Calculated properties

Formula & Symmetry & System & Method & Result & measured \\
\hline
Al₂VO₅ & Pnnm, No. 58 & - & r²SCAN & maximum local magnetic moment 0.72 μ_B; spontaneous magnetization 0.00 T; energetic preference for ferromagnetism over the lowest-lying alternative ordering -3 meV per magnetic atom & - \\
Ag₂CdGeTe₄ & I4̄, No. 82 & - & AMSET without the carriers' screening of phonons (r2SCAN's bands fitted to HSE06's, with spin-orbit coupling) & n-type Seebeck coefficient S (10¹⁹ cm⁻³, 600 K, AMSET) -187 uV/K; intrinsic electron–polar-phonon scattering rate at 600 K 26.1 per ps & - \\
ordered Mg₀.₈Zn₀.₂Se & R3m, No. 160 & temperature: 300 & Boltzmann equation in PBEsol & average phonon thermal conductivity at room temperature from Boltzmann transport with the PBEsol functional 10.51 W/(m K); lattice thermal conductivity along the least conductive direction at room temperature (BTE, PBEsol) 8.65 W/(m K); PBEsol-BTE phonon thermal conductivity anisotropy factor (maximum/minimum) at room temperature 1.32; phonon ⟨Γ/ω⟩ at room temperature (PBEsol, BTE) 0.91 %; coherence fraction κC/κL at room temperature (PBEsol, BTE) 1.31 % & - \\
Mn₂Co₅SiB₂ & P4/mbm, No. 127 & (100)-oriented surface & r²SCAN & surface energy 2.64 J/m2 & - \\
La₂CuInSe₅ & Pnma, No. 62 & - & r²SCAN & elastic shear modulus 31 GPa; Young's modulus E 80 GPa & - \\
ScHf₅ & P6̄2m, No. 189 & - & the Boltzmann equation for a metal (r2SCAN, scaled by Ziman's formula, with PBEsol's spin-orbit correction) & resistivity due to phonon scattering at 77 K, calculated with Ziman's formula 7.29 micro-ohm cm & - \\
ThAgSn₂ & P4/mmm, No. 123 & (110)-oriented surface & r²SCAN & E_vac − EF 4.04 eV & - \\
SmCuSb₂ & P4/nmm, No. 129 & (102)-oriented surface & PBEsol & E_vac − EF 4.02 eV & - \\
alpha-CsHF₂ & - & - & BSE on r2SCAN & F K-edge linear dichroism 1.34 Mb; BSE core-exciton binding energy of the first F K-edge peak 0.9 eV & - \\
SrPt₅ & P6/mmm, No. 191 & - & r2SCAN+rVV10 & E_form -0.57 eV per atom & - \\
Ti₄SiN₂ & Cmcm, No. 63 & - & r²SCAN & ρ(300 K) 47.5 micro-ohm cm & - \\
Sc2Ni3P4 & P-4m2 & - & phonons alone in r2SCAN, at 300 K & electronic mean free path ℓ at room temperature calculated with r²SCAN 6.7 nm & - \\
NaPb₂BiO₆ & R3, No. 146 & - & r2SCAN with the gap of HSE06, with independent particles & 633 nm k value of the film 0.00; film n at 633 nm 2.94 & - \\
wurtzite CdS & P63mc & temperature: 300 & PBEsol & c-axis lattice thermal conductivity at room temperature (BTE, PBEsol) 13.34 W/(m K) & thermal conductivity = 16 W/(m K) (greenockite, along c) \\
MgZnSnO₄ & P4₁22, No. 91 & gap: G0W0 & the Bethe-Salpeter equation (on r2SCAN's bands, from G0W0's gap) & calculated E_opt (lowest bright exciton, QP gap from G0W0) 4.66 eV & - \\
orthorhombic WF₆ & - & (021)-oriented surface & r2SCAN+rVV10 & surface energy 0.14 J/m2 & - \\
BiGaO3 & Pcca & - & Boltzmann equation in the hybrid HSE06 & relative coherence contribution to the lattice thermal conductivity at room temperature (BTE, HSE06) 16.16 %; κL,max/κL,min (HSE06, 300 K) 2.57; smallest principal value of the lattice thermal conductivity tensor at room temperature (HSE06) 1.66 W/(m K); mean relative phonon linewidth at room temperature (HSE06) 2.7 %; average κL at room temperature (HSE06, BTE) 2.88 W/(m K) & - \\
α-MoSi2 & I4/mmm & (110) surface & r2SCAN+rVV10 & surface energy 2.58 J/m2 & - \\
A15 Zr₃Hg & - & (210)-oriented surface & r²SCAN & E_vac − EF 3.73 eV & - \\
Nb₃B₂ & P3̄m1, No. 164 & - & r2SCAN+rVV10 & calculated band gap Eg 0.00 eV & Nb3B2 (P4/mbm): band gap = 0 eV (metallic, no gap) \\
Cd4ZnO5 & I-4 & (211) surface & r²SCAN & surface energy 1.11 J/m2 & - \\
Na₂Ni₃O₅ & P1̄, No. 2 & temperature: 300 & Boltzmann equation in r2SCAN+U & mean relative phonon linewidth at room temperature (BTE, r2SCAN+U) 1.91 %; proportion of κ_lat due to intermode phonon tunnelling at room temperature (Boltzmann transport, r²SCAN+U) 8.93 % & - \\
K2NiF4-type Ba₂ZrO₄ & - & - & HSE06 & IR intensity of the strongest mode (HSE06) 1897 km/mol per formula unit; volume-normalised total infrared band strength at the HSE06 level 63.21 km/mol per Å³; fraction of the total IR intensity in the strongest line (HSE06) 26 %; highest Γ-point phonon frequency without LO–TO splitting (HSE06) 541 cm^-1 & - \\
chalcopyrite CuAlS₂ & - & temperature: 300, mass of: Cu, mass: 30.4 & Boltzmann equation in r2SCAN, with Cu's mass set to 30.4 & relative coherence contribution to the lattice thermal conductivity at room temperature (BTE, r2SCAN, one element's mass changed) 1.55 %; 4-phonon to total scattering rate ratio τ_4ph⁻¹/τ_tot⁻¹ for heat-carrying modes with one element's mass rescaled (phonon BTE, r2SCAN, 300 K) 12.8 %; phonon mean free path at 50% cumulative lattice thermal conductivity at room temperature (BTE, r2SCAN, one element's mass changed) 179.2 nm; κL along a at room temperature (BTE, r2SCAN, one element's mass modified) 11.36 W/(m K); κL along b at room temperature (r2SCAN, phonon BTE, modified mass for one element) 11.36 W/(m K); κL along c at room temperature (r2SCAN BTE, mass of one atomic species changed) 11.89 W/(m K) & - \\
CuHg₂AlS₄ & I4̄, No. 82 & - & strained cells' levels (r2SCAN, without spin-orbit coupling) & deformation potential Ξ of the conduction band 4.9 eV & - \\
RaTa₈O₁₄ & Pbam, No. 55 & - & derived from AMSET without the carriers' screening of phonons (r2SCAN's bands fitted to HSE06's, with spin-orbit coupling), and from the phonons' Boltzmann equation (r2SCAN) & figure of merit zT at 600 K and optimal hole doping, with κl scaled from its 300 K value 0.0174 & - \\
AlAs & - & - & DD-RSH-CAM with spin-orbit coupling & calculated DD-RSH-CAM direct–fundamental gap difference Eg,dir − Eg 0.94 eV & - \\
BaZn2O3 & Immm & - & DD-RSH-CAM with spin-orbit coupling & calculated band gap Eg 4.39 eV & - \\
Zr₆ZnSn & Pm3̄, No. 200 & - & r²SCAN & elastic shear modulus 55 GPa; Young's modulus E 140 GPa & - \\
chalcopyrite CuGaTe2 & I-42d & temperature: 600, carriers: electrons, doping: 19 & r²SCAN & effective polar optical phonon energy 25 meV; input longitudinal modulus for the AMSET calculation 92 GPa & - \\
Li₂BeSiS₄ & I4̄, No. 82 & - & r2SCAN+rVV10 with independent particles and HSE06's gap, at long wavelengths & long-wavelength birefringence in the independent-particle approximation 0.008; long-wavelength refractive index (IPA) 2.12 & - \\
V₈Sn & R3̄, No. 148 & spin-orbit: if heavy & the bands' velocities (r2SCAN, with PBEsol's spin-orbit correction) & plasma frequency (r2SCAN, with any SOC correction) 2.51 eV & - \\